| Compound | Space group | System | Method | Remark | Result |
|---|---|---|---|---|---|
| Ag2CuSn | No. 123 | - | hybrid DFT (HSE06) | without LO-TO splitting | top zone-centre optical mode 154 cm^-1 |
| Pb2CdSnTe4 | No. 2 | - | PET-OMat-S (machine-learned potential) | - | B0 39 GPa |
| Cr3Co | No. 223 | - | PET-OMat-S (machine-learned potential) | - | wavenumber of the lowest-lying optical phonon at the Brillouin zone centre (negative if imaginary) 164.6 cm^-1 |
| AgNi3Sn3 | No. 8 | - | DFT (r2SCAN) | - | V/N 17 Å3/atom |
| K2LiGaF6 | Fm-3m | - | vdW-DF3-opt2 | doubtful | mh* (harmonic average over directions) 2.642 m₀ |
| Se2S | P21 | -1.2% biaxial strain in the (001) plane | r2SCAN+D3(BJ) | doubtful: it relaxed to a cell whose proportions differ from the given one's by over 8% | V/N 26 Å3/atom |
| SrCu | No. 166 | -0.75% equibiaxial strain in (0001) | DFT (r2SCAN) | - | theoretical band gap Eg 0.0 eV |
| TiV2C2 | No. 166 | - | PET-OMAD-S (machine-learned potential) | - | V/N 10 Å3/atom |